First-principles data

Calculations on wurtzite MgTe (at 4 GPa) with PBEsol (remark: without LO-TO splitting) yield a highest Γ-point phonon frequency of 292 1/cm.
Calculations on LiInS2 (R-3m) with r2SCAN yield a ΔHf of -1.11 eV atom⁻¹.
Calculations on tetragonal Cu1 In1 S4 Si1 (I-4) (+0.5% biaxial strain parallel to (001)) with PBEsol (remark: without LO-TO splitting) yield a highest Γ-point phonon frequency of 516 1/cm.
With MS0, we obtain for tetragonal Pt-Zn-Ag compound PtZnAg2 (P4mm) (lattice parameters set to PtAuAg2 values) a D(E) averaged from about 0.2 eV below to about 0.2 eV above EF of 0.284 states/eV per atom and a mean Fermi speed of 10.54 10⁵ m/s.